| Formula | Space group | Functional | Result |
|---|---|---|---|
| KCe2CuSe4 | Cmcm | r²SCAN+rVV10 | energy above hull 0.0 meV/atom; cohesive energy 4.82 eV/atom; density 5.24 g/cm³ |
| Ag3TcI2F6 | P-1 | r²SCAN | magnetisation 0.10 T; spin polarisation at Fermi level 75 % |